Simulation summary

Formula & Symmetry & Case & Method & Electronic density of states near the Fermi level (within about 0.4 eV) [states/eV per atom] & Spin polarization near E$_{F}$ [%] & Total spin moment per cell [μB] & Largest local magnetic moment (spin contribution) [μB] \\
\hline
CoNiB & Ima2 & neutral O interstitial, 24-atom cell & DFT (PBEsol) & 0.850 & -9.55 & 1.827 & 0.301 \\